DFT results

Calculations on amorphous Sn0.46Ga0.38In0.16O1.73 with r²SCAN+rVV10 (remark: a learned potential made the glass) yield a volumetric mass density of 6.228 g/cc, an E-modulus of 125.741 GPa, an avg. CN of cations of 5.374, a mean nearest-neighbour bond distance of 2.028 Å and a ΔEf of -1.834 eV/atom.

Calculations on amorphous Ge20Sb7S50Te23 with r²SCAN+rVV10 (remark: a learned potential made the glass) yield an electronic dielectric constant of 6.88 and a static dielectric constant of 11.8.